{"compound": "LuZr3N4", "space_group": "Pm-3m", "method": "N12-SX", "computed bandgap [eV]": 0.00}
{"compound": "Rb2KTeH", "space_group": "P4/mmm", "method": "HSE12s", "computed bandgap [eV]": 3.15}
{"compound": "K2PdH6", "space_group": "Fm-3m", "method": "r²SCAN", "computed bandgap [eV]": 3.74}
{"compound": "LaTi2MgC", "space_group": "P4/mmm", "method": "SCAN+rVV10", "computed bandgap [eV]": 0.00}
{"compound": "MgGaTlSe2Te2", "space_group": "C2", "method": "HISS", "computed bandgap [eV]": 1.35}
{"compound": "Ca4BiS2I", "space_group": "I4/mmm", "method": "HLE16", "computed bandgap [eV]": 1.52}
{"compound": "ordered AlP0.8Sb0.2", "space_group": "I-4m2", "method": "HISS", "computed bandgap [eV]": 1.54}
{"compound": "CaLaAu2", "space_group": "Fm-3m", "method": "HSE12s+SOC", "computed bandgap [eV]": 0.00}
{"compound": "BaTiNb2O8", "space_group": "P-3m1", "system": "-3% uniaxial strain along [11-20]", "method": "r²SCAN", "computed bandgap [eV]": 3.35}
{"compound": "LaAuS2", "space_group": "P21/m", "system": "+2.4% uniaxial strain along [100]", "method": "HSE", "computed bandgap [eV]": 2.32}
{"compound": "TlInZnSiTe4", "space_group": "I222", "method": "r²SCAN", "computed bandgap [eV]": 0.44}
{"compound": "Cs2SeI4", "space_group": "I4/mmm", "system": "+1.2% biaxial strain in the (001) plane", "method": "HSE", "computed bandgap [eV]": 2.58}
{"compound": "Hf2TiN2", "space_group": "R-3m", "system": "+2.25% shear strain between [0001] and [1-100]", "method": "HSE03+SOC", "computed bandgap [eV]": 0.00}
{"compound": "BeAgAuGeO4", "space_group": "I-4", "method": "GGA-PBEsol", "computed bandgap [eV]": 0.00}
{"compound": "BeS", "space_group": "P-3m1", "system": "-3% biaxial strain in the (0001) plane", "method": "GLLB-SC", "computed bandgap [eV]": 5.39, "expt.": "unstrained BeS (F-43m): band gap = 5.5 eV"}
{"compound": "BeCdSe2", "space_group": "Pmc21", "method": "HSE", "computed bandgap [eV]": 2.51}